DFT results

Crystal; Space group; Case; Theory; Result
cubic Cu; Fm3̄m, cubic; cleavage fracture along a (111) sheet of H_i defects, 18.09 H atoms/nm² (1 per primitive in-plane cell), charge-neutral supercell, cleaved between atomic layers 2.06 Å apart; r2SCAN meta-GGA; "energy per unit area to pull the two half-crystals rigidly apart by 0.25 Å 0.190 J m⁻²; energy per unit area to pull the two half-crystals rigidly apart by 0.45 Å 0.486 J m⁻²; energy per unit area to pull the two half-crystals rigidly apart by 0.51 Å 0.582 J m⁻²; energy per unit area to pull the two half-crystals rigidly apart by 0.65 Å 0.802 J m⁻²; energy per unit area to pull the two half-crystals rigidly apart by 0.9 Å 1.155 J m⁻²; energy per unit area to pull the two half-crystals rigidly apart by 1.4 Å 1.630 J m⁻²"
hexagonal Co; P6₃/mmc, hexagonal; (0001) cleavage through a layer of substitutional Y on Co sites, Y areal density 4.78 nm⁻², i.e. 1 per 4 in-plane primitive cells, uncharged cell, interlayer spacing 1.98 Å at the cut; DFT (PBEsol); "energy per unit area to pull the two half-crystals rigidly apart by 0.25 Å 0.324 J m⁻²; energy per unit area to pull the two half-crystals rigidly apart by 0.45 Å 0.839 J m⁻²; energy per unit area to pull the two half-crystals rigidly apart by 0.57 Å 1.186 J m⁻²; energy per unit area to pull the two half-crystals rigidly apart by 0.65 Å 1.416 J m⁻²; energy per unit area to pull the two half-crystals rigidly apart by 0.9 Å 2.099 J m⁻²; energy per unit area to pull the two half-crystals rigidly apart by 1.4 Å 3.151 J m⁻²"
Si; Fd-3m; cleavage through a sheet of As on Si sites in the (100) plane, 1.69 As per nm² or 1 per 4 primitive cells of the plane, neutral cell, cut between atomic planes 1.36 Å apart; r2SCAN meta-GGA; decohesion energy for complete rigid separation 4.259 J m⁻²